Crystal	Space group	Case	Theory	Result
SnGeSi2C2	Pmm2	2:2 superlattice	DFT-r2SCAN	density of states N(E) averaged over approximately E_F ± 0.4 eV 0.173 states/eV per atom
WMoZr2Se8	Pm	2:2 superlattice	rVV10	average volume per atom 23.2 Å³ per atom